Calculated properties

orthorhombic KCo3O6 (001) surface in Cmcm, No. 63, slab: large | RPBE | ΔE_O (RPBE): 3.25 eV | E_ads of OOH (RPBE): 3.73 eV | RPBE adsorption energy of O relative to that of OOH: -0.48 eV
tetragonal Mg4Ga2N (100) surface in I41/amd, No. 141 | DFT-r2SCAN | workfunction: 3.7 eV
Ba2IrPd in P-3m1 | DFT-r2SCAN | mean atomic volume: 30 Å3/atom
rutile CrO2 in P42/mnm, No. 136, face: (0 0 1) | DFT-r2SCAN | ⟨γ⟩_Wulff: 1.13 J m-2 | area fraction of the dominant facet family in the Wulff shape: 45 % | flatness of the crystal's equilibrium form: 1 | Wulff shape elongation: 1.19 | sphericity of the Wulff shape: 0.93 | formation energy of a 5 nm nanoparticle: -2.099 eV per atom
trigonal PbTb2I2 in P-3m1, No. 164 | r2SCAN+rVV10 (remark: 4f moments left out) | magnetization M: 0.0 Bohr magnetons per atom
triclinic Nb4O9(O2) in P1, No. 1 | DFT-r2SCAN | mean atomic volume: 13 Å3/atom
tetragonal KNaSbOF5 in P4212, No. 90 | DFT-r2SCAN | formation energy from the elements: -2.6 eV per atom
orthorhombic BeSiP2 in Pna21, No. 33 | r2SCAN+rVV10 | formation energy from the elements: -0.4 eV per atom
hexagonal Zr4CdAl3C5Bi2 in P-6m2, No. 187 | DFT-r2SCAN | magnetization M: 0.0 Bohr magnetons per atom
cubic Ca4Ru6O19 in I23, No. 197, neutral O-site vacancy, at the O-rich extreme | DFT-r2SCAN | defect formation energy: 1.6 eV
Hg5In2S8 in I-4m2 | r2SCAN+rVV10 | modulus of rigidity (G): 15 GPa | modulus of elasticity in tension: 39 GPa
orthorhombic AcInGe (001) surface in Cmcm, No. 63 | DFT-r2SCAN | workfunction: 2.8 eV
monoclinic Be3Al2C3 in Cm, No. 8 | DFT-r2SCAN | magnetization M: 0.0 Bohr magnetons per atom
orthorhombic Li2InBS3 in Pnma, No. 62 | r2SCAN+rVV10 | compression modulus: 35 GPa
CaMgAl4C4 in P-3m1 | DFT-r2SCAN | formation energy from the elements: -0.3 eV per atom
monoclinic Cu6Al19S32 in Cm, No. 8 | DFT-r2SCAN | compression modulus: 55 GPa
Ba5BiMo4O8F21 in P1 | DFT-r2SCAN | mean atomic volume: 15 Å3/atom
hexagonal CsTa6Si6N15F in P-6, No. 174 | DFT-r2SCAN | compression modulus: 74 GPa
trigonal Sc2Ta2W3Re2 in P-3m1, No. 164 | r2SCAN+rVV10 | calculated density: 14.35 g cm⁻³ | energy above the convex hull of competing phases: 156 meV per atom | cohesive energy (E_coh): 7.44 eV per atom | N(EF): 0.57 per eV per atom
orthorhombic SrIrIn2 (010) surface in Cmcm, No. 63, slab: large | RPBE | ΔE_C (RPBE): 3.20 eV | E_ads of CH3 (RPBE): 0.72 eV | RPBE adsorption energy of C relative to that of CH3: 2.48 eV
tetragonal CsCdSb in P4/nmm, No. 129, elements: metals | r2SCAN+rVV10 | lowest antisite pair formation energy: 2.73 eV
trigonal Cs9K3Mn2W4O24 in P-3m1, No. 164 | r2SCAN+U (remark: the magnetic order is undecided) | magnetization M: 0.0 Bohr magnetons per atom
monoclinic RbLa7Cu16O32 in P2, No. 3 | r2SCAN+U | formation energy from the elements: -1.7 eV per atom
monoclinic TlIn3O3(OH)5F in Cm, No. 8 | HSE06+D3 | mean atomic volume: 10 Å3/atom
rhombohedral IrB6O12 in R-3, No. 148, start: r²SCAN | DFT (r2SCAN) | energy gap Eg of the r²SCAN calculation used as input to G₀W₀: 1.00 eV
cubic Sc4ON3 in Pm-3m, No. 221 | DFT-r2SCAN | calculated density: 4.40 g cm⁻³ | energy above the convex hull of competing phases: 12 meV per atom | cohesive energy (E_coh): 6.66 eV per atom | N(EF): 0.16 per eV per atom
monoclinic Ac4Co3WO12 in P21/c, No. 14 | r2SCAN+U | compression modulus: 125 GPa
tetragonal Ni3Pt2Te (001) surface in P4/nmm, No. 129 | DFT-r2SCAN | workfunction: 4.4 eV
monoclinic Cs2Sn2S3 in C2/c, No. 15 | r2SCAN+rVV10 | calculated band gap: 2.2 eV
monoclinic Na2Pd3Pt3GeSi3 in Pm, No. 6, He interstitial | DFT-r2SCAN | net spin moment change of the simulation cell after inserting one helium atom: 0.00 μB
rhombohedral Ni5O8 in R-3m, No. 166, neutral Ni-site vacancy, at the Ni-rich extreme | r2SCAN+U | defect formation energy: 4.9 eV
Ni2Sb in P-3m1 | DFT-r2SCAN | formation energy from the elements: -0.1 eV per atom